Computed values

1. reduced-density amorphous InGaZnO$_4$ (ρ = 4.75 g cm⁻³), O atom (neighbours Zn at 1.94 Å (which has 4 O), In at 2.04 Å (5 O), In at 2.20 Å (3 O); 3.68 Å from the defect) at an O vacancy holding one H (charge -1; as H on metal; the missing O was bonded to 2 In and 1 Ga; nearest metals Ga at 1.7 Å, In at 1.9 Å, Ga at 3.3 Å, Zn at 3.6 Å and In at 3.7 Å): r2SCAN ΔSCF (remark: not checked against measurements; a learned potential made the glass; it may ionize in a larger cell; metals trap two of the electrons, and in HSE06 such forms are almost never as stable as charge +1; without the cell's charged background, about 0.2 eV higher per unit of positive charge) ΔE$_B$(O 1s) with respect to the pristine-film O average -1.35 eV
2. SiO$_2$/Si(001) (model 3), O atom (bonded to 2 Si at 1.62 to 1.64 Å with an angle of 132°; 3.4 Å from the defect's centre; 1.6 Å into the Si from the interface) at a Si dangling bond (backed by three Si, a model of the Pb1 centre) (charge 0; spin moment 1 μB; 1.1 Å into the Si from the interface) in a stack: PBEsol ΔSCF on HSE06 geometries (remark: atoms' shifts narrowly missed their lab check; one small model of the interface; the mean of any spin-split line; includes this model's interface dipole) O 1s CLS vs. mean BE inside defect-free a-SiO$_2$ -1.63 eV